Within AM05, Sc$_2$Fe$_3$Si (scandium iron silicide) (space group No. 194) is found to have a N(E) within ~0.4 eV of E$_F$ of 0.890 states/eV per atom, an electron spin polarization in an energy window around E$_F$ of -18.58 % and a largest local magnetic moment (spin contribution) of 1.581 Bohr magnetons.